DFT results

Pt2HgSb (Pbcm) | phonons alone in r2SCAN, at 300 K | r2SCAN electron mean free path at room temperature: 11.3 nm
YMg3Hf12C4N12 (Im-3m) | phonons alone in r2SCAN, at 300 K | r2SCAN electron mean free path at room temperature: 11.2 nm
Mg2HfIr2Cu (P4/mmm) | phonons alone in r2SCAN, at 300 K | r2SCAN electron mean free path at room temperature: 21.2 nm
Sm3Pd4As4 (Immm) | phonons alone in r2SCAN, at 300 K | r2SCAN electron mean free path at room temperature: 4.3 nm
Cs6SBr (C2/m) | phonons alone in r2SCAN, at 300 K (remark: relaxed again to a b axis 6% longer than its try's) | r2SCAN electron mean free path at room temperature: 15.3 nm
Ni3BeSi4 (R-3m) | phonons alone in r2SCAN, at 300 K | r2SCAN electron mean free path at room temperature: 23.0 nm
ScZr2C3 (P-3m1) | phonons alone in r2SCAN, at 300 K | r2SCAN electron mean free path at room temperature: 13.3 nm
LuMgZn2 (Fm-3m) | phonons alone in r2SCAN, at 300 K | r2SCAN electron mean free path at room temperature: 14.9 nm
Hf2HgC (R-3m) | phonons alone in r2SCAN, at 300 K | r2SCAN electron mean free path at room temperature: 6.9 nm
PtHg4 (Im-3m) | phonons alone in r2SCAN, at 300 K | r2SCAN electron mean free path at room temperature: 18.1 nm
Hf3Ti2GeB8 (P-6m2) | phonons alone in r2SCAN, at 300 K | r2SCAN electron mean free path at room temperature: 15.0 nm
SmPd5Ag4 (P-4m2) | phonons alone in r2SCAN, at 300 K | r2SCAN electron mean free path at room temperature: 35.3 nm
PtCu5Zn3 (Imm2) | phonons alone in r2SCAN, at 300 K | r2SCAN electron mean free path at room temperature: 13.5 nm
LiAg2Sb (I4/mmm) | phonons alone in r2SCAN, at 300 K | r2SCAN electron mean free path at room temperature: 8.8 nm
Pd8Pt2Ga (C2/m) | phonons alone in r2SCAN, at 300 K | r2SCAN electron mean free path at room temperature: 6.5 nm
Dy2Au2In (P4/mbm) | phonons alone in r2SCAN, at 300 K | r2SCAN electron mean free path at room temperature: 4.2 nm